With r2SCAN meta-GGA, we obtain for the (3 0 1) facet of Pr2ErSi2 (P4/mbm) a surface energy of 1.24 J m⁻². With r²SCAN+rVV10, Reuss's bound at 300 K, we obtain for GaSb a bulk modulus in the Reuss approximation at T = 300 K from the r2SCAN meta-GGA of 54.4 GPa. Measurements on GaSb (F-43m) find a bulk modulus of 56.5 GPa. Calculations on Ru5ZnSn4 (P4/mmm) with r2SCAN meta-GGA yield a V/N of 15.8 Å³ per atom. With HSE06 with spin-orbit coupling where it matters, at 300 K, we obtain for ordered CdSe0.5S0.5 (P3m1) a hole density-of-states effective mass (HSE06) of 0.67 m₀.